Ni3Sb2As2(010) surface (P21/c, monoclinic), 15.9 Å thick film
functional: DFT (LDA)
remark: doubtful: it includes the strain energy of another functional's geometry
surface energy σ: 1.04 J m-2

RbLiSnCl6(11-20) surface (P312, trigonal), 6.5 Å thick film
functional: r²SCAN+D3(BJ)
surface energy σ: 0.15 J m-2